TiSi2 [Fddd], dissolved Ge, rich limits set by the pure elements or spontaneous vacancies, ignoring other compounds; optB86b-vdW on r2SCAN geometries (remark: not checked against measurements); equilibrium activation energy for diffusion by the interstitial mechanism, relative to its most stable site (Ti-rich limit): 3.79 eV; equilibrium activation energy for diffusion by the interstitial mechanism, relative to its most stable site (Si-rich limit): 2.96 eV
P at the Σ3 (111)[1-10] symmetric tilt grain boundary (coherent twin) in fcc Cu, 1.51 solute atoms per nm²; DFT (r2SCAN) (remark: this method missed its lab check; the solute's site lies off the boundary plane); lowest segregation energy E_seg,min with respect to the most stable solute site in bulk Cu (negative if bound): -0.03 eV
isolated Sr⁰–Cd⁰ atom pair, lowest electronic state found, head-on collision, by centre-of-mass energy; scalar-relativistic ωB97M-V (remark: not checked against measurements); r_min(E = 1000 eV): 0.683 Å; r_min(E = 3000 eV): 0.4807 Å
gas-phase ion-pair formation e⁻ + Ta(NtBu)H3 → TaH3⁻ + NtBu⁺ (rearranged) + e⁻; ωB97M-V//ωB97X-D3(BJ) (remark: not checked against measurements; unsure, as CCSD(T) disagrees); thermochemical threshold at 0 K: 11.66 eV
CH2C(O)CHC(CH2)O* → CH2CCHC(CH2)O* + O* on the Sc/Si-terminated ScSi(010) surface (lattice constants c < a < b); RPBE//rev-vdW-DF2; forward activation barrier from the adsorbed reactant: 1.86 eV
beta-Si3N4, C_{Si}–H_{i} center, charge -3, C1 symmetry; DFT (r2SCAN) (remark: further local modes may be missing); C-H bond distance at the defect site: 1.069 Å; net spin magnetic moment: 0 μB
clean Mo(110), reaction Mo(cht)(CO)3 → Mo(cht)(CO)2* + CO* (Mo(cht)(CO)3 = tricarbonyl(cycloheptatriene)molybdenum) at a full inhibitor layer of pyridine (bound by pyridine → C5H4N* + ½ H2; 4.6 per nm²), less one molecule per cell,, 1.54 nm² cell; r2SCAN+rVV10 (remark: not checked against measurements; a spectator ligand has slipped on or left its metal; the inhibitors move aside, over an unknown barrier); reaction energy to the adsorbed products, relative to the separated reactants: -1.86 eV
rutile TiO2 with 2 Ga for Ti and 1 O vacancy in 8 formula units, lowest arrangement found, stress-free, space group Cm, the ideal rutile cell's axes a ≤ b; DFT (LDA) (remark: not checked against measurements); lattice constant a: 4.550 Å; b: 4.550 Å; lattice parameter c: 2.946 Å; cell volume per formula unit: 30.48 Å3; largest absolute difference between a cell angle and 90°: 1.8 °
180° domain wall on (010) in polar orthorhombic (Pca21) Hf0.5Zr0.5O2, with the tetragonal pattern reversed and the polar layers shifted by half a cell, cations ordered in planes that alternate along c, at -3% biaxial strain across the polar axis; r2SCAN+rVV10 (remark: not checked against measurements); calculated band-gap energy (of a single domain, on the supercell's k-mesh): 4.5 eV; calculated band-gap energy (with the walls, on the supercell's k-mesh): 4.0 eV; valence-band offset relative to a single domain: 0.32 eV; CBM shift with respect to the single domain: -0.20 eV
dissociation of adsorbed Al(N(CH3)2)(Cp) into adsorbed Al(Cp) and N(CH3)2 fragments on the Al/Ni-terminated NiAl(110) surface; optB88-vdW//rev-vdW-DF2 (remark: this method puts whole depositions too far uphill); ΔE of reaction with adsorbates at infinite separation: 0.44 eV
Ru(tmm)(CO)3 adsorbed on Ru(0001) precovered with 7.5 H per nm², 1.59 nm² cell, tmm: trimethylenemethane; rev-vdW-DF2 (remark: an adsorbed state may be short-lived); longest C–O bond in the adsorbed species: 1.21 Å
MoAl12 [Im-3, #204], r2SCAN structure; LAK + Boltzmann transport with a constant mean free path (remark: not checked against measurements); transverse Lorentz-force magnetoresistance Δρ/ρ (mean over three axes, B × MFP = 100 T nm): 4.0 %; transverse Lorentz-force magnetoresistance Δρ/ρ (mean over three axes, B × MFP = 1000 T nm): 100 %; longitudinal orbital MR (three-axis average, field × mean free path = 100 T nm): 2.3 %; longitudinal orbital MR (three-axis average, field × mean free path = 1000 T nm): 38 %
clean TiN(100) surface, C atom (bonded to O, and to Ti of the surface) of intact adsorbed CO, coverage 0.86 per nm²; r2SCAN ΔSCF on r2SCAN+rVV10 geometries (remark: its lab check passed, but had no case like this); C 1s core-level binding energy relative to E_F (calibrated against one experimental peak): 285.68 eV
gaseous RhH2F⁺, quartet, rearranged, cation of: fluorodihydridorhodium; B2GP-PLYP-D3(BJ)//ωB97X-D3(BJ) (remark: a ground state's spin is unsure); change in electronic energy from quartet to doublet: 0.16 eV
chlorinated monoclinic HfO2(-111) surface at a Cl coverage of 9.2 nm⁻², reaction Hf(N2H4)2* + 4 Cl* → Hf vacancy + HfCl4(N2H4)2(g) at a top Hf atom (originally bonded to 4 O and 3 Cl), 1.31 nm² cell; HSE06-D3(BJ)//r2SCAN+rVV10 (remark: not checked against measurements; includes the strain of a crowded layer; may include a rearrangement of the surface); E_des(etch product): 2.48 eV
gas-phase dissociative electron attachment e⁻ + ZnEt(iPr) → ZnEt⁻ + iPr; ωB97M-V//ωB97X-D3(BJ) (remark: not checked against measurements); thermochemical threshold at 0 K: 1.81 eV
the gas-phase dissociation SiHFI2 → SiHFI + I; ωB97M-V//ωB97X-D3(BJ) (remark: not checked against measurements); bond dissociation energy at 0 K: 3.14 eV
RuAl (CsCl prototype) with Al replaced by Mg at the Σ5 [001](310) STGB, 1.18 solute atoms per nm²; RPBE (remark: not checked against measurements); most-stable-site segregation energy, bulk RuAl same-site reference, negative when bound: -0.98 eV
aqueous species Ba(C2H3O2)(H2O)7⁺, distorted dodecahedral, singlet, ligand bound by 1 carboxyl O; ligand, in any protonation state: acetate; ωB97M-V/SMD//B3LYP-D4 with no outer waters; highest occupied MO energy: -10.063 eV; E_LUMO (possibly a diffuse state): 0.264 eV; continuum solvation free energy ΔG_solv: -334.0 kJ mol⁻¹; dipole moment relative to the centre of mass: 16.58 D
HfSi2 [Cmcm, #63], point defect V_{Hf}; PBEsol + dilute-defect thermodynamics with r2SCAN vibrations (remark: the same calculation in r2SCAN missed its lab check on diffusion in compounds); base-10 logarithm of the equilibrium number of defects per lattice site at 400 °C in the stoichiometric compound: -7.0; log10 of the equilibrium defect site fraction (per lattice site) at 400 °C, 0.2 at.% Hf excess: -15.9; log10 of the equilibrium defect site fraction (per lattice site) at 400 °C, 0.2 at.% Si excess: -2.5
thermal ALD of Mo3Si on Si-terminated Mo3Si(110) from MoH2Cp2, then SiCl4, then H2, doses: 10 Pa for 2 s then 100 Pa for 10 s then 100 Pa for 10 s, with 5 s purges; a mean-field microkinetic model on r2SCAN+rVV10//rev-vdW-DF2 (worse than guessing on published processes) (remark: this model missed its lab check; growth from the precursor alone may be false; the model has no sink for the precursor's carbon, so any that stays limits growth; no growth of Mo3Si, with solid SiC favoured; that may be false, as this functional puts deposition too far uphill); net per-cycle Mo growth at 200 °C: 0.00 atoms/nm²; net per-cycle Si growth at 200 °C: 0.00 atoms/nm²; net per-cycle Mo growth at 400 °C: 0.00 atoms/nm²; net per-cycle Si growth at 400 °C: 0.00 atoms/nm²
additional Na atom in F-doped silica glass (SiOF) with 7% F, charge +1, mean over cells' lowest sites; DFT (r2SCAN) (remark: this method missed its lab check; the glass is a bond-switching model); first-neighbour distance of the Na atom: 2.24 Å
gaseous SiCl3(OMe)⁻, doublet, anion of: trichloro(methoxy)silane; ωB97X-D3(BJ); widest angle at silicon between Si–Cl and Si–O bonds: 104 °
Pca21-phase Hf0.5Zr0.5O2 with W on 12.5% and vacancies on 6.25% of the cation sites, the vacancies compensating the dopant charge, stress-free, one quasi-random Zr14Hf12W4O64 cell, single domain, axis 1 the long one and 3 along the polarization as counted from fluorite; DFT (r2SCAN) (remark: not checked against measurements; the polar phase is strongly distorted; uncertain, as one strain is very soft; functionals disagree widely); d33: -3.3 pm/V